We ran DFT-r2SCAN on NbPO5 (niobium oxyphosphate) (P1, No. 1) and found that its net spin moment is 0.00 μ_B/atom.